Computed values

[HSE06] a-Al2O3/a-SiO2 interface with a nearby oxygen vacancy, 0.9 Å into the amorphous SiO2 from interface 1, total charge 0, reaction: Si-Si + H2O → Si-OH + H-Si (remark: one path at one site in one model; an end point may not be fully relaxed; the path dips below its end; the products have a lower arrangement; not checked against measurements): reaction energy (final less initial state) = 0.75 eV
[ωB97M-V//ωB97X-D3(BJ)] bimolecular gas-phase exchange MoI4 + Zn(C2H5)2 → Mo(C2H5)I3 + Zn(C2H5)I (remark: not checked against measurements): activation enthalpy at 298 K (from separated reactants, triplet path) = -15.5 kJ/mol
[B3LYP-D4/C-PCM] fourth transition state in the aqueous cleavage of the Si-N bond of Si(NH2)3-N(SiH3)2 (a cluster model of silicon nitride) by water (helped by H3PO4), 3 further explicit waters, etchant at 1 mol/L, associative path; at this point: Si-O forms: Si-N distance (bond to the leaving group) = 1.727 Å, magnitude of the imaginary frequency = 101 cm-1, Si-O distance (forming bond) = 2.893 Å, angle between the forming bond and the bond to the leaving group = 171 degrees
[LAK on r2SCAN geometries] amorphous multicomponent oxide with In, Ga and Zn cations in a mole ratio of 1:2:1, O atom (bonded to 1 Ga and 2 Zn; 3.94 Å from the defect) at an O vacancy (charge +2; the missing O was bonded to 1 In, 1 Ga and 1 Zn; nearest metals Zn at 2.5 Å, In at 2.8 Å, Ga at 2.9 Å, Ga at 3.2 Å and Zn at 3.3 Å) (remark: such values missed their lab check; a learned potential made the glass): quadrupole coupling C_Q of ¹⁷O = 4.60 MHz
[HSE06 on r2SCAN geometries] 3C-SiC (F-43m) at a substitutional B doping level of 7.6×10²⁰/cm³ (1.56% of Si sites), periodically repeated neutral dopants, lattice constants fixed at the undoped r2SCAN values, no SOC (remark: this method missed its lab check): calculated change in the band gap (undoped host with as many holes in jellium) = -0.006 eV, optical effective mass (undoped host with as many holes in jellium) = 0.659 m_e, unscreened plasma energy (undoped host with as many holes in jellium) = 1.26 eV
[ωB97M-V//r2SCAN+rVV10 with a CCSD(T) cluster correction] amorphous SiO2 with 4.1 OH/nm², reaction O-H* + O-PCl2* → (O)2PCl* + HCl (later ligand exchange; following O-H* + PCl3 → O-PCl2* + HCl; the grafted P is bonded to one O of the surface), cell cross-section 1.45 nm² parallel to the surface (remark: r2SCAN+rVV10 missed its lab check on barriers; one patch of a glass that a learned potential made): activation barrier = 1.48 eV, reverse barrier (from the adsorbed products) = 1.58 eV
[CCSD(T)//ωB97X-D3(BJ)] gaseous AlCl3(thf), name: trichloro(tetrahydrofuran)aluminium (remark: not checked against measurements): vertical ionization energy = 10.93 eV, adiabatic ionization energy = 10.07 eV
[optB88-vdW//rev-vdW-DF2] the reaction PFO* → PO* + F* on Pt(111) (remark: the same calculation in rev-vdW-DF2 missed its lab check): activation barrier from the adsorbed reactant = 1.07 eV
[r2SCAN-D4/SMD//B3LYP-D4] Ge–O bond cleavage in Ge(OH)-OGeOH (a cluster model of GeO) by HF2⁻ in aqueous solution, 1 M etchant, 3 more waters treated explicitly, associative channel, distinct from the lowest-lying path found (remark: this method missed its lab check; rough, as a constrained structure stands in for a saddle): Gibbs energy barrier at 25 °C (largest rise from the reactants or any minimum reached first) = 63.8 kJ/mol
[LAK with a full core hole on r2SCAN geometries] amorphous multicomponent oxide with In, Ga and Zn cations in a mole ratio of 1:4:1, O atom (of a hydroxyl; neighbours Ga at 1.87 Å (which has 5 O), Ga at 1.98 Å (5 O); H at 0.964 Å; 0.96 Å from the defect) at interstitial H (charge +1; as a hydroxyl; nearest metals Ga at 2.5 Å, Ga at 2.5 Å, Ga at 2.8 Å, Ga at 2.8 Å and In at 3.0 Å) (remark: such values missed their lab check; a learned potential made the glass): shift of the onset of the O K-edge absorption (relative to the same atom without the defect) = 1.81 eV, shift of the centroid of the O K-edge absorption (relative to the same atom without the defect) = 0.78 eV
[r2SCAN+rVV10] wurtzite GaN alloyed with Mg and Sn at 12.5% and 12.5% of the cation sites, respectively, stress-free, Ga36Mg6Sn6N48 SQS supercell, one configuration: mean Born effective charge of N (perpendicular to c) = -2.63 e, mean Born effective charge of N (along c) = -2.77 e
[r²SCAN] interstitial C near the interface of SiO2 with the ±c faces of 4H-SiC, 2.1 Å into the amorphous SiO2 from interface 1, the Si face, (0001), of 4H-SiC against SiO2, bonded to 1 O at charge +2, bonded to 1 H + 1 O + 1 Si at charge -1 (remark: one site in one model; the defect moves or rebonds away from this site; the same calculation in HSE06 missed its lab check): effective correlation energy U (charge 0) = 2.98 eV
[r2SCAN on HSE06 geometries] rock-salt MgO, Mg-site Os, charge +2, spin 1, about D4h symmetry, nucleus: O with 6 Mg at 2.09 to 2.13 Å, 3.62 Å from the atom with the most spin, mean of 8 alike: quadrupole coupling eQVzz/h of ¹⁷O = 0.08 MHz, net spin on the atom (in its Voronoi cell) = 0.001 electrons
[HSE06 on r2SCAN geometries] amorphous multicomponent oxide with In, Ga and Zn cations in a mole ratio of 2:1:3, In atom (bonded to 5 O and 1 H; to 5 O without the defect; 1.93 Å from the defect) at interstitial H (charge -1; as H on metal; nearest metals Ga at 1.6 Å, In at 1.9 Å, Zn at 2.7 Å, Zn at 3.0 Å and Ga at 3.2 Å) (remark: such values missed their lab check, which had only other elements; a learned potential made the glass; usually not the lowest form at this charge): quadrupole coupling C_Q of ¹¹⁵In = 276 MHz
[r2SCAN+rVV10] amorphous Hf2Si2O5N2, reaction Hf-O + HCl → Hf-Cl + H-O of one molecule with one Hf-O bond, at one 2.02 Å bond picked for a low transition state, with the attacked Hf bonded to 3 O and 2 N, and the leaving O to 1 Si and 1 Hf at an angle of 104° to the bond (remark: this method missed its lab check on reaction energies; a learned potential made the glass; the search is unsure in glasses with a metal; the attacked bond doesn't fully break): free energy of reaction (each gas at 1 bar, 25 °C) = 0.56 eV, free energy of reaction (each gas at 1 bar, 400 °C) = 1.13 eV, free energy of reaction (each gas at 1 bar, 900 °C) = 1.87 eV
[RPBE on r2SCAN geometries] NbAl3 (I4/mmm), dissolved Hf, rich limits set by the pure elements or spontaneous vacancies, ignoring other compounds (remark: the same calculation in r2SCAN missed its lab check; this route is in doubt): equilibrium activation energy of diffusion by Al vacancies, from its most stable site (Nb-rich) = 2.51 eV, equilibrium activation energy of diffusion by Al vacancies, from its most stable site (Al-rich) = 5.26 eV
[HSE06] rhombohedral TiBaO3, N at an interstitial site, μ_i = μ_i(pure element) for every species (remark: a lower state may be missing; an unsure finite-size correction; not checked against measurements): formation energy with Fermi level at valence band top (charge +5) = -2.68 eV
[rev-vdW-DF2] NH2 on Ru(10-15) with preadsorbed ethylbenzene (1.8 molecules/nm²), 1.69 nm² cell, PhEt: ethylbenzene (remark: this method missed its lab check on clean surfaces): formation energy (against NH3(g) and H2(g)) = -1.07 eV
[r2SCAN+rVV10//rev-vdW-DF2] adsorbed Si3H8 splitting into adsorbed SiH3SiH2 and adsorbed SiH3 on the Si-terminated (110) facet of Mo3Si, precovered with 3.7 PF3 nm⁻², 1.35 nm² of surface per periodic cell (remark: the same calculation in rev-vdW-DF2 missed its lab check on clean surfaces' barriers; the layer rearranges into a higher form than its reference, and a lower one may exist): activation barrier from the adsorbed reactant = 1.01 eV, reverse activation barrier from the separately adsorbed products = 1.74 eV, energy of the transition state relative to the gas-phase reactant = -0.56 eV, energy of the transition state less that on the clean surface, both relative to the gas = 1.23 eV
[ωB97M-V//ωB97X-D3(BJ)] gas-phase dissociative ionization e⁻ + AlMe2(NC4H8) → AlMe2 + NC4H8⁺ (rearranged) + 2 e⁻, ligand: pyrrolidino (remark: not checked against measurements): thermochemical threshold energy at 0 K = 9.30 eV
[r2SCAN+rVV10] β-ZrF4(100) plus one ZrF4 formula unit, added Zr atom (originally bonded to 6 F) carrying 4 CF3COO (the surface has 4 F fewer), simulation cell with a 1.54 nm² cross-section parallel to the surface (remark: a state may be metastable): Bader charge of the Zr atom = 2.83 e, total Bader charge of the ligands = -2.69 e, outward displacement of the Zr atom = 0.24 Å, length of the Zr atom's shortest bond to the surface = 2.06 Å, number of the Zr atom's remaining bonds to the surface = 3
[harmonic transition-state theory on rev-vdW-DF2] dissociation of adsorbed SiH2I2 into SiHI2* and H* on Si-terminated NiSi2(111) bearing 7.8 CO per nm², 1.15 nm² of surface per periodic cell (remark: this method missed its lab check on clean surfaces' barriers; the surface itself rearranges; the layer rearranges into a lower form than its reference; the layer has a lower arrangement that the search missed; counts from the reactant's rearranged layer; the top may be too high, as its layer is in a higher form than the reactant's; the layer is metastable): log10 of the forward rate constant in s⁻¹ (200 °C) = 2.4, log10 of the forward rate constant in s⁻¹ (300 °C) = 4.1, log10 of the forward rate constant in s⁻¹ (400 °C) = 5.3
[PBEsol] polar orthorhombic (Pca21) ZrO2 with Si on 3.12% of the cation sites and Ti on 3.12% of the cation sites, cell and ions relaxed to zero stress, single Zr30SiTiO64 SQS cell, single-domain state, 1 along the long axis, 3 along P measured from the fluorite phase (remark: not checked against measurements; the polar phase is strongly distorted): elastic constant C11 = 287 GPa, elastic constant C22 = 380 GPa, elastic constant C33 = 384 GPa, elastic constant C23 = 135 GPa, elastic constant C13 = 109 GPa, elastic constant C12 = 119 GPa
[HSE06] 3C-SiC (F-43m), Si-site Sc, 3C polytype, charge 0, spin 1/2, about C3v symmetry, nucleus: Sc with 4 C at 2.10 to 2.17 Å, part of the defect, 2.17 Å from the atom with the most spin (remark: transition-metal guests' couplings missed their lab check): principal ⁴⁵Sc hyperfine value (smallest in size) = 14.9 MHz, principal ⁴⁵Sc hyperfine value (middle in size) = 14.9 MHz, principal ⁴⁵Sc hyperfine value (largest in size) = 112 MHz, core-polarization part of the isotropic ⁴⁵Sc hyperfine coupling = -16.2 MHz